DFT results

Compound; Symmetry; Case; experimental value; Functional; Result
MoFeB₃; No. 63; -; -; r2SCAN meta-GGA; "crystal density 7.26 g/cm³; signed distance to the hull of all other phases (positive above) 77 meV per atom; cohesion energy 6.07 eV atom⁻¹; DOS(E_F) 0.27 per eV per atom"
LuGaWO₆; No. 149; -; -; r2SCAN meta-GGA; "crystal density 8.19 g/cm³; signed distance to the hull of all other phases (positive above) 55 meV per atom; cohesion energy 6.26 eV atom⁻¹"
WRe2B; Pnma; no spin; -; r2SCAN meta-GGA; "crystal density 18.63 g/cm³; cohesion energy 7.55 eV atom⁻¹; DOS(E_F) 0.46 per eV per atom"
Eu₂GaAl₃; No. 166; -; -; r2SCAN meta-GGA; "crystal density 5.88 g/cm³; signed distance to the hull of all other phases (positive above) 15 meV per atom; cohesion energy 3.47 eV atom⁻¹; DOS(E_F) 0.73 per eV per atom"
NaCaN; P4/mmm; -; -; r2SCAN meta-GGA; "crystal density 2.18 g/cm³; cohesion energy 2.96 eV atom⁻¹; DOS(E_F) 0.368 per eV per atom"
LiZrPtZn; F-43m; -; -; DFT (PBEsol); "crystal density 9.61 g/cm³; DOS(E_F) 1.79 per eV per atom"
V₃Mo₂B₆; No. 65; -; -; r2SCAN meta-GGA; "crystal density 6.76 g/cm³; signed distance to the hull of all other phases (positive above) 16 meV per atom; cohesion energy 6.41 eV atom⁻¹; DOS(E_F) 0.50 per eV per atom"
ThCuSn; P63/mmc; -; -; r2SCAN meta-GGA; "crystal density 9.65 g/cm³; signed distance to the hull of all other phases (positive above) 16 meV per atom; cohesion energy 4.87 eV atom⁻¹; DOS(E_F) 0.93 per eV per atom"
MoCr₃Si₈; No. 123; -; -; r2SCAN meta-GGA; "crystal density 5.45 g/cm³; signed distance to the hull of all other phases (positive above) 25 meV per atom; cohesion energy 4.75 eV atom⁻¹; DOS(E_F) 0.06 per eV per atom"
LaNiSb2; P4/nmm; -; -; r2SCAN+rVV10; "crystal density 7.54 g/cm³; signed distance to the hull of all other phases (positive above) 36 meV per atom; cohesion energy 4.54 eV atom⁻¹; DOS(E_F) 0.65 per eV per atom"
YFeS₂; No. 98; -; -; r2SCAN meta-GGA; "crystal density 4.20 g/cm³; cohesion energy 5.13 eV atom⁻¹"
Cs₅Pd₂Pb₈; No. 65; -; -; r2SCAN+rVV10; "crystal density 6.81 g/cm³; signed distance to the hull of all other phases (positive above) 81 meV per atom; cohesion energy 2.79 eV atom⁻¹; DOS(E_F) 0.28 per eV per atom"
BaPaOF₅; No. 5; -; -; r2SCAN meta-GGA; "crystal density 6.76 g/cm³; cohesion energy 6.03 eV atom⁻¹"
Li₂MgPb; No. 216; -; -; r2SCAN meta-GGA; "crystal density 5.03 g/cm³; cohesion energy 2.26 eV atom⁻¹; DOS(E_F) 0.08 per eV per atom"
LuMgPd; No. 189; -; -; r2SCAN meta-GGA; "crystal density 8.23 g/cm³; signed distance to the hull of all other phases (positive above) -11 meV per atom; cohesion energy 4.05 eV atom⁻¹; DOS(E_F) 0.66 per eV per atom"
PbSO3; Pnma; -; density = 6.468 g/cm³; r2SCAN+rVV10; "crystal density 6.57 g/cm³; signed distance to the hull of all other phases (positive above) 98 meV per atom; cohesion energy 4.39 eV atom⁻¹"
LiBF₄; No. 88; -; LiBF4 (P3121): density = 1.967 g/cm³; r2SCAN meta-GGA; "crystal density 2.42 g/cm³; signed distance to the hull of all other phases (positive above) 33 meV per atom; cohesion energy 5.02 eV atom⁻¹"
Cu₄Co₅O₉; No. 1; -; -; r2SCAN+U; "crystal density 6.50 g/cm³; signed distance to the hull of all other phases (positive above) 72 meV per atom"
AgMnF3; C2/m; -; -; r2SCAN+U; crystal density 5.36 g/cm³
SmAl3Ge; I4mm; -; -; r2SCAN meta-GGA; "crystal density 5.12 g/cm³; DOS(E_F) 0.27 per eV per atom"
USb₂; No. 129; -; density = 10.04 g/cm³ (tetragonal); r2SCAN+rVV10; "crystal density 9.71 g/cm³; signed distance to the hull of all other phases (positive above) -65 meV per atom; cohesion energy 4.39 eV atom⁻¹; DOS(E_F) 0.57 per eV per atom"
Ba₂Ca₃Bi₃O₁₂; No. 189; -; -; r2SCAN meta-GGA; "crystal density 6.61 g/cm³; cohesion energy 4.72 eV atom⁻¹; DOS(E_F) 0.147 per eV per atom"
Sr2Ni3Te2O12; R3; -; -; r2SCAN meta-GGA; "crystal density 5.22 g/cm³; signed distance to the hull of all other phases (positive above) -7 meV per atom; cohesion energy 4.62 eV atom⁻¹; DOS(E_F) 0.35 per eV per atom"
Cs₃NiO₂(O₂)₂; No. 2; -; -; r2SCAN+U; "crystal density 4.06 g/cm³; signed distance to the hull of all other phases (positive above) 16 meV per atom"